Compound; Symmetry; Case; Theory; Remark; Result
Ir2NbTiY; No. 119; -; GGA-PBEsol; -; cell volume per atom 19.4 A^3/atom
L21 GaMnCo2; -; substitutional nickel impurity at the cobalt site, 1 of 16 replaced; PBEsol+DMFT; -; "largest long-lived d-shell local moment in the paramagnetic state 3.338 μ_B; instantaneous d-shell moment (maximum over sites) 3.539 μ_B"
AlPt5Si; No. 123; neutral platinum monovacancy (12-fold site), pure-element reservoirs, 28-atom supercell; SCAN; doubtful: it includes the strain energy of another functional's geometry; defect formation energy 1.28 eV
LiFePb2O6; C2/c; -; GGA-PBEsol; not the ground state; "polycrystalline longitudinal elastic wave velocity v_l 4.247 km/s; speed of sound (shear waves, polycrystal) 1.907 km/s; Θ_D (elastic) 270.6 K"
Ta3Hf; No. 123; -; HSE; -; "near-Fermi-level density of states (DOS, window half-width ≈ 0.4 eV) 1.212 states/eV per atom; Hill shear modulus 45.07 GPa; polycrystalline Young's modulus (Hill) 124.4 GPa; ΔH_mix from the Im-3m end members Ta and Hf 92.04 meV per atom; VRH Poisson's ratio 0.380; polycrystalline longitudinal elastic wave velocity v_l 3.838 km/s"
RbTl3I4; Cmmm; -; HSE; -; "calculated largest energy gap near the Fermi level 3.067 eV; calculated highest occupied to lowest unoccupied eigenvalue gap 3.067 eV"
V3Se4; C2/m; (010) surface, 5.0 Å film; GGA-PBEsol; not the ground state; E_surf 0.73 J/m^2
Nb3S4; No. 176; -; r2SCAN+D3(BJ)+SOC; -; near-Fermi-level density of states (DOS, window half-width ≈ 0.4 eV) 0.401 states/eV per atom
Al3InSc2N6; No. 25; substitutional mercury impurity at the aluminum site (site 3 of 3), 1 of 12 replaced; OFR2; doubtful: it includes the strain energy of another functional's geometry; substitution energy E_sub 6.89 eV
Cu6Ba3Si2Ge; No. 12; -; MS1; -; near-Fermi-level density of states (DOS, window half-width ≈ 0.4 eV) 0.393 states/eV per atom
ScZrZn2; Cmcm; -; HSE; -; calculated electronic band gap 0.00 eV
Al2Ga2In3As7; No. 1; neutral arsenic antisite on the gallium site (site 2 of 2), pure-element reservoirs, 28-atom supercell; r2SCAN+D4; -; defect formation energy 2.26 eV